DFT results

According to MS2, a sheet of CrVBr<sub>6</sub> (remark: doubtful: it includes the strain energy of another functional's geometry) has a formation energy of -1.09 eV per atom.
At the SevenNet-l3i5 (machine-learned potential) level, TaNbN2 (Imm2) shows a formation energy of -1.15 eV per atom.
According to PBE+D3(BJ), SbInSe<sub>2</sub>Te (Cm, #8) has a formation energy of -0.31 eV per atom.
At the BLYP level, TaTiSiGe (Pmmn, #59) (remark: doubtful: it includes the strain energy of another functional's geometry) shows a formation energy of -0.13 eV per atom.
According to revPBE, Bi<sub>2</sub>AgLiI<sub>8</sub> (C2/m, #12) (remark: doubtful: it includes the strain energy of another functional's geometry) has a formation energy of -0.57 eV per atom.
At the GGA-PBE level, nickeline (NiAs) (P63/mmc) (remark: doubtful: it includes the strain energy of another functional's geometry) shows a formation energy of -0.23 eV per atom. Experiment gives it a formation enthalpy of -72 kJ/mol (hexagonal, 298 K).
According to LDA, Hf4ZrN5 (Immm) (remark: doubtful: it includes the strain energy of another functional's geometry) has a formation energy of -2.15 eV per atom.
According to r²SCAN+rVV10, WMo2ReSe8 (Pmm2) (remark: doubtful: it includes the strain energy of another functional's geometry) has a formation energy of -0.56 eV per atom.
At the PET-OMat-S (machine-learned potential) level, In<sub>4</sub>Al<sub>4</sub>AsP<sub>3</sub>Bi<sub>4</sub> (Imm2, #44) shows a formation energy of -0.09 eV per atom.
At the r²SCAN level, LaYSiGeO<sub>7</sub> (P1, #1) shows a formation energy of -3.14 eV per atom.
According to PET-OMat-S (machine-learned potential), PbGe₃STeSe₂ (Pm) (remark: doubtful: it includes the strain energy of another functional's geometry) has a formation energy of -0.24 eV per atom.
At the SevenNet-l3i5 (machine-learned potential) level, MoP4 (C2/c) shows a formation energy of -0.37 eV per atom.
According to GGA-PBEsol, Ta<sub>2</sub>TiHfSi<sub>8</sub> (Cm, #8) has a formation energy of -0.50 eV per atom.
According to MACE-MPA-0+D3(BJ) (machine-learned potential), ilmenite sodium antimonate (R-3, #148) has a formation energy of -1.89 eV per atom.
According to GGA-PBE, cuprite cuprous oxide has a formation energy of -0.39 eV per atom. Experimentally, Cu2O (Pn-3m) has a formation enthalpy of -168.6 kJ/mol (cuprite, 298 K).
According to GGA-PBE, B6As (R-3m) (remark: doubtful: it includes the strain energy of another functional's geometry) has a formation energy of -0.17 eV per atom.
At the r²SCAN+rVV10 level, Pb<sub>2</sub>Li<sub>6</sub>NaKO<sub>8</sub> (P1, #1) shows a formation energy of -1.70 eV per atom.
At the LDA level, WMoO<sub>6</sub> (P4mm, #99) shows a formation energy of -2.41 eV per atom.
At the r²SCAN level, Hf<sub>3</sub>CeO<sub>8</sub> (Pm-3m, #221) (remark: doubtful: it includes the strain energy of another functional's geometry) shows a formation energy of -3.77 eV per atom.
According to SevenNet-l3i5 (machine-learned potential), SiGeO<sub>4</sub> (C222<sub>1</sub>, #20) has a formation energy of -2.19 eV per atom.
According to GGA-PBE, WAg<sub>4</sub>O<sub>4</sub> (I4/mmm, #139) (remark: doubtful: it includes the strain energy of another functional's geometry) has a formation energy of -0.70 eV per atom.
According to vdW-DF-cx, InGa6As2Sb5 (R3m) (remark: doubtful: it includes the strain energy of another functional's geometry) has a formation energy of -0.15 eV per atom.
According to RPBE, AlGaYN<sub>3</sub> (Cc, #9) (remark: doubtful: it includes the strain energy of another functional's geometry) has a formation energy of -0.95 eV per atom.
At the MACE-MPA-0 (machine-learned potential) level, Li<sub>5</sub>Na<sub>3</sub>O<sub>4</sub> (P-43m, #215) shows a formation energy of -1.56 eV per atom.
At the WC level, C54 titanium digermanide (Fddd, #70) (remark: doubtful: it includes the strain energy of another functional's geometry) shows a formation energy of -0.50 eV per atom.
According to SevenNet-l3i5 (machine-learned potential), NaLiNb2O6 (R3) has a formation energy of -2.44 eV per atom.
At the GGA-PBEsol level, LaCu2 (P6/mmm) shows a formation energy of -0.17 eV per atom.
According to MACE-MPA-0 (machine-learned potential), KBiO<sub>3</sub> (potassium bismuthate) (R-3c, #167) has a formation energy of -1.25 eV per atom.
According to PBEsol+D3, alpha-quartz silica (remark: doubtful: it includes the strain energy of another functional's geometry) has a formation energy of -2.74 eV per atom. In the lab, it shows a formation enthalpy of -910.94 kJ/mol (alpha, 298 K).
At the r²SCAN+rVV10 level, VNbTi<sub>2</sub>N<sub>4</sub> (Pmmm, #47) (remark: doubtful: it includes the strain energy of another functional's geometry) shows a formation energy of -1.64 eV per atom.
At the PBE+D3(BJ) level, WMo2VSO7 (Cm) shows a formation energy of -1.78 eV per atom.
At the PET-OMat-S (machine-learned potential) level, RuSc<sub>3</sub>C<sub>4</sub> (Immm, #71) shows a formation energy of -0.51 eV per atom.